First-principles data

reaction Mo(PhEt)* → Mo(cyclo[C(CHCH3)CHCHCHCHCH])* + H* on Mo(111), PhEt: ethylbenzene; harmonic transition-state theory on r²SCAN+rVV10//rev-vdW-DF2 (remark: the same calculation in rev-vdW-DF2 missed its lab check on barriers); log10 kf(200 °C) in s⁻¹: 9.3; log10 kf(300 °C) in s⁻¹: 9.7; log10 kf(400 °C) in s⁻¹: 10.1; log10 of the reverse rate constant in s⁻¹ at 300 °C, per site at unit coverages: 6.5
reaction Ti(CH3CH(CH3)O)2(NH3)* → Ti(CH3CH(CH3)O)(NH3)* + CH3CH(CH3)O* on N/Ti-terminated TiN(100); harmonic transition-state theory on r²SCAN+rVV10//rev-vdW-DF2 (remark: the same calculation in rev-vdW-DF2 missed its lab check on barriers); log10 kf(200 °C) in s⁻¹: -3.5; log10 kf(300 °C) in s⁻¹: -0.8; log10 kf(400 °C) in s⁻¹: 1.1; log10 of the reverse rate constant in s⁻¹ at 300 °C, per site at unit coverages: 11.4
C2H5* ⟶ C2H4* + H* at the Si-terminated (011) facet of RhSi (MnP structure type, lattice constants b < a < c); harmonic transition-state theory on r²SCAN+rVV10//rev-vdW-DF2 (remark: the same calculation in rev-vdW-DF2 missed its lab check on barriers); log10 kf(200 °C) in s⁻¹: -0.6; log10 kf(300 °C) in s⁻¹: 1.7; log10 kf(400 °C) in s⁻¹: 3.3; log10 of the reverse rate constant in s⁻¹ at 300 °C, per site at unit coverages: 7.1
the reaction acac* + O* → CH3C(O)CHC(CH2)O* + OH* on Ru(10-11), acac: acetylacetonate; harmonic transition-state theory on r²SCAN+rVV10//rev-vdW-DF2 (remark: the same calculation in rev-vdW-DF2 missed its lab check on barriers); lg(kf/s⁻¹) at 200 °C, site-normalised, unit coverages: 1.3; lg(kf/s⁻¹) at 300 °C, site-normalised, unit coverages: 3.4; lg(kf/s⁻¹) at 400 °C, site-normalised, unit coverages: 4.9; log10 of the reverse rate constant in s⁻¹ at 300 °C, per site at unit coverages: 3.1
the reaction CH2CNCH* + O* → CH2CNC* + OH* on Ir(111); harmonic transition-state theory on RPBE//rev-vdW-DF2; lg(kf/s⁻¹) at 200 °C, site-normalised, unit coverages: -2.4; lg(kf/s⁻¹) at 300 °C, site-normalised, unit coverages: 0.3; lg(kf/s⁻¹) at 400 °C, site-normalised, unit coverages: 2.2; log10 of the reverse rate constant in s⁻¹ at 300 °C, per site at unit coverages: 4.7
the reaction SiHOH* → SiOH* + H* on Si-terminated hexagonal MoSi2(10-11); harmonic transition-state theory on optB88-vdW//rev-vdW-DF2 (remark: the same calculation in rev-vdW-DF2 missed its lab check on barriers; the saddle has no imaginary mode on a rigid slab); log10 kf(200 °C) in s⁻¹: 11.2; log10 kf(300 °C) in s⁻¹: 11.7; log10 kf(400 °C) in s⁻¹: 12.0; log10 of the reverse rate constant in s⁻¹ at 300 °C, per site at unit coverages: 8.3
the reaction AlCl3F* → AlCl2F* + Cl* on Al-terminated Al3Ta(110); harmonic transition-state theory on r²SCAN+rVV10//rev-vdW-DF2 (remark: the same calculation in rev-vdW-DF2 missed its lab check on barriers); log10 kf(200 °C) in s⁻¹: 12.2; log10 kf(300 °C) in s⁻¹: 12.2; log10 kf(400 °C) in s⁻¹: 12.3; log10 of the reverse rate constant in s⁻¹ at 300 °C, per site at unit coverages: 10.8
the reaction SiHCH3* → CH3* + SiH* on Si-terminated C54-TiSi2(111); harmonic transition-state theory on rev-vdW-DF2 (remark: this method missed its lab check on barriers); log10 kf(200 °C) in s⁻¹: -2.2; log10 kf(300 °C) in s⁻¹: 0.2; log10 kf(400 °C) in s⁻¹: 2.0; log10 of the reverse rate constant in s⁻¹ at 300 °C, per site at unit coverages: 3.5
the reaction CCCC* → 2 C2* on Al-terminated θ-CuAl2(001); harmonic transition-state theory on r²SCAN+rVV10//rev-vdW-DF2 (remark: the same calculation in rev-vdW-DF2 missed its lab check on barriers; the surface itself rearranges); log10 kf(200 °C) in s⁻¹: 1.2; log10 kf(300 °C) in s⁻¹: 3.3; log10 kf(400 °C) in s⁻¹: 4.8; log10 of the reverse rate constant in s⁻¹ at 300 °C, per site at unit coverages: 4.8
the reaction MoNF2* + H* → MoNF* + HF* on Mo/N-terminated β-Mo2N(001); harmonic transition-state theory on r²SCAN+rVV10//rev-vdW-DF2 (remark: the same calculation in rev-vdW-DF2 missed its lab check on barriers); lg(kf/s⁻¹) at 200 °C, site-normalised, unit coverages: -6.0; lg(kf/s⁻¹) at 300 °C, site-normalised, unit coverages: -2.5; lg(kf/s⁻¹) at 400 °C, site-normalised, unit coverages: -0.1; log10 of the reverse rate constant in s⁻¹ at 300 °C, per site at unit coverages: 10.3
reaction Ta((CH3)3CNH)(NH)* + H* → Ta(NH)* + (CH3)3CNH2* on N-terminated ε-TaN(10-11); harmonic transition-state theory on optB88-vdW//rev-vdW-DF2 (remark: the same calculation in rev-vdW-DF2 missed its lab check on barriers; the saddle is only one stage's, and another may be higher; DFT didn't follow the whole path); lg(kf/s⁻¹) at 200 °C, site-normalised, unit coverages: -18.2; lg(kf/s⁻¹) at 300 °C, site-normalised, unit coverages: -12.5; lg(kf/s⁻¹) at 400 °C, site-normalised, unit coverages: -8.6; log10 of the reverse rate constant in s⁻¹ at 300 °C, per site at unit coverages: -1.7
CH3CHCH2* dissociation to CH2CHCH2* + H* on CH3C/Rh(111) with 4.0 CH3C species/nm², slab area 1.01 × 10⁻¹⁴ cm² per cell; harmonic transition-state theory on optB88-vdW//rev-vdW-DF2 (remark: the same calculation in rev-vdW-DF2 missed its lab check on clean surfaces' barriers); log10 kf(200 °C) in s⁻¹: 8.8; log10 kf(300 °C) in s⁻¹: 9.5; log10 kf(400 °C) in s⁻¹: 10.0; log10 of the reverse rate constant in s⁻¹ at 300 °C, per site at unit coverages: 5.1
the reaction CHCHCHCCH* → CHCHCH* + CHC* on Si-terminated IrSi(011) (axes b < a < c); harmonic transition-state theory on r²SCAN+rVV10//rev-vdW-DF2 (remark: the same calculation in rev-vdW-DF2 missed its lab check on barriers); log10 kf(200 °C) in s⁻¹: -0.3; log10 kf(300 °C) in s⁻¹: 2.1; log10 kf(400 °C) in s⁻¹: 3.9; log10 of the reverse rate constant in s⁻¹ at 300 °C, per site at unit coverages: 2.5
reaction Sc(CH3)Cl2* + H* → ScCl2* + CH4* on the Al/Sc-terminated Al3Sc(111) surface; harmonic transition-state theory on RPBE//rev-vdW-DF2 (remark: the saddle is only one stage's, and another may be higher; DFT didn't follow the whole path); lg(kf/s⁻¹) at 200 °C, site-normalised, unit coverages: 5.7; lg(kf/s⁻¹) at 300 °C, site-normalised, unit coverages: 7.1; lg(kf/s⁻¹) at 400 °C, site-normalised, unit coverages: 8.0; log10 of the reverse rate constant in s⁻¹ at 300 °C, per site at unit coverages: 4.1
the reaction CH3O* → CH3* + O* on Si-terminated NbSi2(10-12); harmonic transition-state theory on r²SCAN+rVV10//rev-vdW-DF2 (remark: the same calculation in rev-vdW-DF2 missed its lab check on barriers; a structure isn't fully relaxed; the surface itself rearranges); log10 kf(200 °C) in s⁻¹: -1.0; log10 kf(300 °C) in s⁻¹: 1.6; log10 kf(400 °C) in s⁻¹: 3.4
CH3NH* dissociation to CH2NH* + H* on the CoSi(100) surface exposing both Co and Si; harmonic transition-state theory on r²SCAN+rVV10//rev-vdW-DF2 (remark: the same calculation in rev-vdW-DF2 missed its lab check on barriers; the slab's lower magnetic state isn't used); log10 kf(200 °C) in s⁻¹: 5.2; log10 kf(300 °C) in s⁻¹: 6.5; log10 kf(400 °C) in s⁻¹: 7.4; log10 of the reverse rate constant in s⁻¹ at 300 °C, per site at unit coverages: 8.3
elementary step WO(CH3)F3* + * → WOF3* + CH3* on W(110); harmonic transition-state theory on RPBE//rev-vdW-DF2; log10 kf(200 °C) in s⁻¹: 7.5; log10 kf(300 °C) in s⁻¹: 8.5; log10 kf(400 °C) in s⁻¹: 9.3; log10 of the reverse rate constant in s⁻¹ at 300 °C, per site at unit coverages: -3.1
CH3C(O)O* dissociation to CH2C(O)O* + H* at the (0001) surface of cobalt; harmonic transition-state theory on optB88-vdW//rev-vdW-DF2 (remark: the same calculation in rev-vdW-DF2 missed its lab check on barriers); log10 kf(200 °C) in s⁻¹: -0.7; log10 kf(300 °C) in s⁻¹: 1.5; log10 kf(400 °C) in s⁻¹: 3.0; log10 of the reverse rate constant in s⁻¹ at 300 °C, per site at unit coverages: 6.9
the reaction CH3CH(CH3)NCH2* → CH3CH(CH3)NCH* + H* on Si-terminated CoSi2(111); harmonic transition-state theory on RPBE//rev-vdW-DF2; log10 kf(200 °C) in s⁻¹: 9.3; log10 kf(300 °C) in s⁻¹: 10.1; log10 kf(400 °C) in s⁻¹: 10.6; log10 of the reverse rate constant in s⁻¹ at 300 °C, per site at unit coverages: 5.2; log10 of the reactive sticking coefficient at 300 °C: -6.7
the reaction SiIOC(CH3)(CHC(CH3)(O))* → acac* + SiI* on Ru/Si-terminated CsCl-type RuSi(110), acac: acetylacetonate; harmonic transition-state theory on RPBE//rev-vdW-DF2; log10 kf(200 °C) in s⁻¹: 4.1; log10 kf(300 °C) in s⁻¹: 5.4; log10 kf(400 °C) in s⁻¹: 6.4; log10 of the reverse rate constant in s⁻¹ at 300 °C, per site at unit coverages: 8.1
Al(CH3)3Cl(ads) + TiCl3(ads) → Al(CH3)2Cl(ads) + Ti(CH3)Cl3(ads) on Al-terminated γ-TiAl(110); harmonic transition-state theory on r²SCAN+rVV10//rev-vdW-DF2 (remark: the same calculation in rev-vdW-DF2 missed its lab check on barriers; the energy of spin polarization is rev-vdW-DF2's; the saddle is only one stage's, and another may be higher; DFT didn't follow the whole path; the slab's lower magnetic state isn't used); lg(kf/s⁻¹) at 200 °C, site-normalised, unit coverages: 12.1; lg(kf/s⁻¹) at 300 °C, site-normalised, unit coverages: 12.1; lg(kf/s⁻¹) at 400 °C, site-normalised, unit coverages: 12.1
step in which adsorbed Al(CH3)3 and adsorbed TiCl4 react to give adsorbed Al(CH3)3Cl and adsorbed TiCl3 on Al-terminated Al3Ti(110); harmonic transition-state theory on RPBE//rev-vdW-DF2 (remark: further bonds break past the saddle); lg(kf/s⁻¹) at 200 °C, site-normalised, unit coverages: -1.4; lg(kf/s⁻¹) at 300 °C, site-normalised, unit coverages: 1.3; lg(kf/s⁻¹) at 400 °C, site-normalised, unit coverages: 3.1; log10 of the reverse rate constant in s⁻¹ at 300 °C, per site at unit coverages: 2.0
SiCl2CH3* dissociation to SiClCH3* + Cl* on the NiSi(111) surface exposing both Ni and Si; harmonic transition-state theory on r²SCAN+rVV10//rev-vdW-DF2 (remark: the same calculation in rev-vdW-DF2 missed its lab check on barriers); log10 kf(200 °C) in s⁻¹: 10.5; log10 kf(300 °C) in s⁻¹: 10.9; log10 kf(400 °C) in s⁻¹: 11.2; log10 of the reverse rate constant in s⁻¹ at 300 °C, per site at unit coverages: 5.4
WO2(ads) → WO(ads) + O(ads) on Si-terminated tetragonal WSi2(112); harmonic transition-state theory on rev-vdW-DF2 (remark: this method missed its lab check on barriers; the surface itself rearranges); log10 kf(200 °C) in s⁻¹: -1.3; log10 kf(300 °C) in s⁻¹: 1.3; log10 kf(400 °C) in s⁻¹: 3.2; log10 of the reverse rate constant in s⁻¹ at 300 °C, per site at unit coverages: 2.9